First-principles data

near-interface trivalent silicon (two Si back bonds, one O back bond), HfO2 on Si(001), 0.4 Å into the Si from interface 1, the upper (001) face of Si against HfO2, total charge 0, reaction: Si• + HF → Si-F + H by RPBE + transition-state theory with a kT/h prefactor (remark: one path at one site in one model; the released atom ends up bonded, not free; an end point may not be fully relaxed; more than one step, with one saddle converged; not checked against measurements) → log10 of the zero-point-corrected reverse rate per second (at 125 °C) -4.2, log10 of the zero-point-corrected reverse rate per second (at 400 °C) 3.0
a regular O atom near the interface of amorphous Al2O3 on amorphous InGaZn4O7, 0.1 Å into the amorphous Al2O3 from interface 1, total charge +1, reaction: O-H → H on another O, sought towards the channel's middle by r2SCAN + transition-state theory with a kT/h prefactor (remark: one path at one site in one model; not checked against measurements) → log10 of the zero-point-corrected reverse rate per second (at 125 °C) 10.3, log10 of the zero-point-corrected reverse rate per second (at 400 °C) 11.6
As• defect bonded to one each of Al, Ga and In near the Al2O3/In0.5Ga0.5As(001) (As-terminated) interface, 1.0 Å into the In0.5Ga0.5As from interface 2, the lower As-terminated (001) face of In0.5Ga0.5As against Al2O3, total charge +1, reaction: As-H → bare As + H in a nearby bond by r2SCAN + transition-state theory with a kT/h prefactor (remark: one path at one site in one model; the bonds that change differ from those named; an end point may not be fully relaxed; more than one step, with one saddle converged; the products have a lower arrangement; not checked against measurements) → log10 of the zero-point-corrected reverse rate per second (at 125 °C) 6.2, log10 of the zero-point-corrected reverse rate per second (at 400 °C) 9.2
regular O atom near the interface of HfO2/SiO2 on Si(001), 1.0 Å into the amorphous SiO2 from interface 1, the upper (001) face of Si against SiO2, total charge +1, reaction: H in a bond of the channel → H on the interface's O by r2SCAN + transition-state theory with a kT/h prefactor (remark: one path at one site in one model; not checked against measurements) → log10 of the zero-point-corrected reverse rate per second (at 125 °C) 1.1, log10 of the zero-point-corrected reverse rate per second (at 400 °C) 6.1
silicon dangling bond with back bonds to two oxygen atoms and one silicon atom near the interface of SiO2 with Si0.75Ge0.25(110) strained to match the silicon lattice, 1.4 Å into the amorphous SiO2 from interface 1, total charge 0, reaction: Si-H + HF → Si-F + H2 by r2SCAN+rVV10 + transition-state theory with a kT/h prefactor (remark: one path at one site in one model; the products have a lower arrangement; not checked against measurements) → log10 of the zero-point-corrected reverse rate per second (at 125 °C) -12.9, log10 of the zero-point-corrected reverse rate per second (at 400 °C) -2.1
O vacancy in the vicinity of the a-InGaZn4O7/a-HfO2 interface, 0.8 Å into the amorphous HfO2 from interface 2, total charge 0, reaction: the O vacancy + H2 → 2 H on its cations by HISS + transition-state theory with a kT/h prefactor (remark: one path at one site in one model; may include a change elsewhere in the stack; not checked against measurements) → log10 of the zero-point-corrected reverse rate per second (at 125 °C) -7.0, log10 of the zero-point-corrected reverse rate per second (at 400 °C) 1.4
O vacancy in the vicinity of the a-SiO2/a-HfO2 interface, 1.5 Å into the amorphous SiO2 from interface 1, total charge 0, reaction: the O vacancy + H2 → 2 H on its cations by r2SCAN+rVV10 + transition-state theory with a kT/h prefactor (remark: one path at one site in one model; the H2 is bound to the site; not checked against measurements) → log10 of the zero-point-corrected reverse rate per second (at 125 °C) 3.6, log10 of the zero-point-corrected reverse rate per second (at 400 °C) 7.6
regular network O atom close to the interface of amorphous SiO2 on amorphous InGaZnO4, 2.2 Å into the amorphous InGaZnO4 from interface 2, total charge +1, reaction: O-H → H on another O, sought towards the channel's middle by HSE06 + transition-state theory with a kT/h prefactor (remark: one path at one site in one model; the products have a lower arrangement; not checked against measurements) → log10 of the zero-point-corrected reverse rate per second (at 125 °C) 8.5, log10 of the zero-point-corrected reverse rate per second (at 400 °C) 10.5
O vacancy in the vicinity of the a-InGaZnO4/a-Al2O3 interface, 0.6 Å into the amorphous Al2O3 from interface 1, total charge 0, reaction: the O vacancy + H2 → 2 H on its cations by r2SCAN+rVV10 + transition-state theory with a kT/h prefactor (remark: one path at one site in one model; may include a change elsewhere in the stack; its electrons have left the vacancy; not checked against measurements) → log10 of the zero-point-corrected reverse rate per second (at 125 °C) 2.2, log10 of the zero-point-corrected reverse rate per second (at 400 °C) 6.8
an N vacancy near the interface of Si3N4 on the polar faces of GaN, 0.8 Å into the GaN from interface 2, the N face, (000-1), of GaN against Si3N4, total charge +1, reaction: the N vacancy + H2 → 2 H on its cations by r2SCAN + transition-state theory with a kT/h prefactor (remark: one path at one site in one model; the H2 is bound to the site; not checked against measurements) → log10 of the zero-point-corrected reverse rate per second (at 125 °C) -3.4, log10 of the zero-point-corrected reverse rate per second (at 400 °C) 3.5
a Si dangling bond (backed by two Si and one Ge) near the interface of HfO2/SiO2 on Si0.75Ge0.25(001) strained to Si, 0.4 Å into the Si0.75Ge0.25 from interface 1, the upper (001) face of Si0.75Ge0.25 against SiO2, total charge +1, reaction: Si-H → bare Si + H in a nearby bond by HISS + transition-state theory with a kT/h prefactor (remark: one path at one site in one model; the products have a lower arrangement; the same calculation in HSE06 missed its lab check) → log10 of the zero-point-corrected reverse rate per second (at 125 °C) 4.5, log10 of the zero-point-corrected reverse rate per second (at 400 °C) 8.1
regular Si-N bond near the interface of nitrided SiO2 on Si(001), 1.5 Å into the amorphous SiO2 from interface 1, total charge 0, reaction: Si-N + H2 → Si-H + H-N by r2SCAN+rVV10 + transition-state theory with a kT/h prefactor (remark: one path at one site in one model; may include a change elsewhere in the stack; not checked against measurements) → log10 of the zero-point-corrected reverse rate per second (at 125 °C) -7.3, log10 of the zero-point-corrected reverse rate per second (at 400 °C) 1.2
SiO2 on Si0.5Ge0.5(001) strained to Si, Si dangling bond (backed by two Si and one Ge, a model of the Pb1 centre) near the interface, 1.0 Å into the Si0.5Ge0.5 from interface 1, total charge +1, reaction: Si-H + H on an anion → bare Si + H2 by HSE06 + transition-state theory with a kT/h prefactor (remark: one path at one site in one model; the products have a lower arrangement; this method missed its lab check) → log10 of the zero-point-corrected reverse rate per second (at 125 °C) 10.2, log10 of the zero-point-corrected reverse rate per second (at 400 °C) 11.6
dangling bond of a carbon antisite (top-layer silicon site, bonded to three carbon atoms) near the polar-face 4H-SiC–SiO2 interface of model 4, 0.9 Å into the 4H-SiC from interface 1, the Si face, (0001), of 4H-SiC against SiO2, total charge 0, reaction: C-H → bare C + H in a nearby bond by HISS + transition-state theory with a kT/h prefactor (remark: one path at one site in one model; the products have a lower arrangement; the same calculation in HSE06 missed its lab check) → log10 of the zero-point-corrected reverse rate per second (at 125 °C) 0.4, log10 of the zero-point-corrected reverse rate per second (at 400 °C) 5.7
Ge DB backed by three Ge atoms near the Ge(001)/GeO2 interface, 1.5 Å into the Ge from interface 2, total charge +1, reaction: Ge-H + H in a bond of the channel → bare Ge + H2 by HSE06 + transition-state theory with a kT/h prefactor (remark: one path at one site in one model; not checked against measurements) → log10 of the zero-point-corrected reverse rate per second (at 125 °C) 4.8, log10 of the zero-point-corrected reverse rate per second (at 400 °C) 8.3
dangling orbital on indium coordinated by two P and one O in the vicinity of the interface that HfO2 forms with the In-terminated (001) surface of InP, 0.9 Å into the InP from interface 2, the lower cation-terminated (001) face of InP against HfO2, total charge +1, reaction: In-H + H in a bond of the channel → bare In + H2 by HISS + transition-state theory with a kT/h prefactor (remark: one path at one site in one model; the bonds that change differ from those named; the products have a lower arrangement; not checked against measurements) → log10 of the zero-point-corrected reverse rate per second (at 125 °C) -2.8, log10 of the zero-point-corrected reverse rate per second (at 400 °C) 3.8
Si dangling bond (backed by two O and one Ge) near the interface of SiO2 on Ge(001), 1.1 Å into the amorphous SiO2 from interface 2, total charge 0, reaction: Si• + H2O → Si-OH + H by r2SCAN + transition-state theory with a kT/h prefactor (remark: one path at one site in one model; the released atom ends up bonded, not free; more than one step, with one saddle converged; not checked against measurements) → log10 of the zero-point-corrected reverse rate per second (at 125 °C) 3.2, log10 of the zero-point-corrected reverse rate per second (at 400 °C) 7.4
Si2=N• dangling bond near the Si3N4/polar Al0.25Ga0.75N interfaces, 3.3 Å into the amorphous Si3N4 from interface 1, the metal face, (0001), of Al0.25Ga0.75N against Si3N4, total charge 0, reaction: N• + H2 → N-H + H by r2SCAN+rVV10 + transition-state theory with a kT/h prefactor (remark: one path at one site in one model; not checked against measurements) → log10 of the zero-point-corrected reverse rate per second (at 125 °C) 5.1, log10 of the zero-point-corrected reverse rate per second (at 400 °C) 8.6
O vacancy in the vicinity of the a-In3GaZn2O8/a-Al2O3 interface, 6.6 Å into the amorphous In3GaZn2O8 from interface 2, total charge 0, reaction: the O vacancy + H2 → 2 H on its cations by r2SCAN + transition-state theory with a kT/h prefactor (remark: one path at one site in one model; the H2 is bound to the site; an end point may not be fully relaxed; more than one step, with one saddle converged; not checked against measurements) → log10 of the zero-point-corrected reverse rate per second (at 125 °C) 0.7, log10 of the zero-point-corrected reverse rate per second (at 400 °C) 5.9
O vacancy in the vicinity of the a-InGaZnO4/a-HfO2 interface, 1.5 Å into the amorphous HfO2 from interface 2, total charge 0, reaction: the O vacancy + H2 → 2 H on its cations by HSE06 + transition-state theory with a kT/h prefactor (remark: one path at one site in one model; not checked against measurements) → log10 of the zero-point-corrected reverse rate per second (at 125 °C) -0.5, log10 of the zero-point-corrected reverse rate per second (at 400 °C) 5.2
regular network O atom close to the interface of amorphous Al2O3 on amorphous InGa3Zn2O8, 4.0 Å into the amorphous InGa3Zn2O8 from interface 1, total charge +1, reaction: O-H → H on another O, sought towards the channel's middle by HSE06 + transition-state theory with a kT/h prefactor (remark: one path at one site in one model; the products have a lower arrangement; not checked against measurements) → log10 of the zero-point-corrected reverse rate per second (at 125 °C) 6.2, log10 of the zero-point-corrected reverse rate per second (at 400 °C) 9.2
Si•(Si₂Ge) dangling bond near the HfO2/SiO2/Si0.5Ge0.5(001) interface with the Si0.5Ge0.5 held to the Si in-plane lattice, 0.6 Å into the Si0.5Ge0.5 from interface 4, the lower (001) face of Si0.5Ge0.5 against SiO2, total charge 0, reaction: Si• + H2 → Si-H + H by LC-ωPBE + transition-state theory with a kT/h prefactor (remark: one path at one site in one model; the released atom ends up bonded, not free; more than one step, with one saddle converged; the products have a lower arrangement; the same calculation in HSE06 missed its lab check) → log10 of the zero-point-corrected reverse rate per second (at 125 °C) 6.2, log10 of the zero-point-corrected reverse rate per second (at 400 °C) 9.2
normal Hf-O bond near the interface of a-HfO2 on a-InGa3Zn2O8, 3.0 Å into the amorphous HfO2 from interface 1, total charge 0, reaction: Hf-O + H2 → Hf-H + H-O by HSE06 + transition-state theory with a kT/h prefactor (remark: one path at one site in one model; the products have a lower arrangement; not checked against measurements) → log10 of the zero-point-corrected reverse rate per second (at 125 °C) 10.4, log10 of the zero-point-corrected reverse rate per second (at 400 °C) 11.7
trivalent Si center back-bonded to two N atoms and one O atom near the Si(001)/Si4O5N2 interface, 1.9 Å into the amorphous Si4O5N2 from interface 1, total charge 0, reaction: Si• + H2O → Si-OH + H by LC-ωPBE + transition-state theory with a kT/h prefactor (remark: one path at one site in one model; an end point may not be fully relaxed; more than one step, with one saddle converged; not checked against measurements) → log10 of the zero-point-corrected reverse rate per second (at 125 °C) 0.0, log10 of the zero-point-corrected reverse rate per second (at 400 °C) 5.5
an N vacancy near the interface of Al2O3 on Al0.25Ga0.75N(0001), 6.1 Å into the Al0.25Ga0.75N from interface 2, the N face, (000-1), of Al0.25Ga0.75N against Al2O3, total charge +2, reaction: H in the N vacancy → the vacancy + H on a nearby anion by HSE06 + transition-state theory with a kT/h prefactor (remark: one path at one site in one model; the products have a lower arrangement; not checked against measurements) → log10 of the zero-point-corrected reverse rate per second (at 125 °C) 4.3, log10 of the zero-point-corrected reverse rate per second (at 400 °C) 8.1
As_2O≡Ga• centre near the interface of Al2O3 on Ga-terminated GaAs(001), 0.5 Å into the GaAs from interface 2, the lower cation-terminated (001) face of GaAs against Al2O3, total charge 0, reaction: Ga• + H2O → Ga-OH + H by RPBE + transition-state theory with a kT/h prefactor (remark: one path at one site in one model; the released atom ends up bonded, not free; the products have a lower arrangement; not checked against measurements) → log10 of the zero-point-corrected reverse rate per second (at 125 °C) 10.0, log10 of the zero-point-corrected reverse rate per second (at 400 °C) 11.4
a regular O atom near the interface of amorphous HfO2 on amorphous In3GaZn2O8, 0.4 Å into the amorphous HfO2 from interface 1, total charge +1, reaction: O-H → H on another O, sought towards the channel's middle by HSE06 + transition-state theory with a kT/h prefactor (remark: one path at one site in one model; not checked against measurements) → log10 of the zero-point-corrected reverse rate per second (at 125 °C) 9.2, log10 of the zero-point-corrected reverse rate per second (at 400 °C) 11.0
an N vacancy near the interface of Al2O3 on GaN(0001), 4.1 Å into the GaN from interface 1, the Ga face, (0001), of GaN against Al2O3, total charge +1, reaction: the N vacancy + H2 → 2 H on its cations by r2SCAN + transition-state theory with a kT/h prefactor (remark: one path at one site in one model; the H2 is bound to the site; not checked against measurements) → log10 of the zero-point-corrected reverse rate per second (at 125 °C) -11.3, log10 of the zero-point-corrected reverse rate per second (at 400 °C) -1.2
a regular O atom near the interface of amorphous HfO2 on amorphous In2O3, 2.6 Å into the amorphous In2O3 from interface 2, total charge +1, reaction: O-H → H on another O, sought towards the channel's middle by HSE06 + transition-state theory with a kT/h prefactor (remark: one path at one site in one model; an end point may not be fully relaxed; may include a change elsewhere in the stack; the end differs between HSE06 and r2SCAN; not checked against measurements) → log10 of the zero-point-corrected reverse rate per second (at 125 °C) 5.9, log10 of the zero-point-corrected reverse rate per second (at 400 °C) 9.0
•Ga≡N3 defect near the interface of SiO2 on polar-face Al0.25Ga0.75N, 0.6 Å into the Al0.25Ga0.75N from interface 1, the metal face, (0001), of Al0.25Ga0.75N against SiO2, total charge 0, reaction: among the atoms of Ga• + HF, a step that breaks O-H and forms O-H by HISS + transition-state theory with a kT/h prefactor (remark: one path at one site in one model; a more direct path may be much lower; not checked against measurements) → log10 of the zero-point-corrected reverse rate per second (at 125 °C) 3.7, log10 of the zero-point-corrected reverse rate per second (at 400 °C) 7.7
O vacancy in the vicinity of the a-SiO2/a-ZrO2 interface, 1.2 Å into the amorphous ZrO2 from interface 1, total charge 0, reaction: the O vacancy + H2 → 2 H on its cations by HSE06 + transition-state theory with a kT/h prefactor (remark: one path at one site in one model; the bonds that change differ from those named; the H2 is bound to the site; may include a change elsewhere in the stack; not checked against measurements) → log10 of the zero-point-corrected reverse rate per second (at 125 °C) -7.2, log10 of the zero-point-corrected reverse rate per second (at 400 °C) 1.2
an O vacancy near the interface of amorphous Al2O3 on bixbyite In2O3(001), 7.3 Å into the bixbyite In2O3 from interface 1, total charge 0, reaction: the O vacancy + H2 → 2 H on its cations by HSE06 + transition-state theory with a kT/h prefactor (remark: one path at one site in one model; an end point may not be fully relaxed; may include a change elsewhere in the stack; not checked against measurements) → log10 of the zero-point-corrected reverse rate per second (at 125 °C) -4.2, log10 of the zero-point-corrected reverse rate per second (at 400 °C) 3.0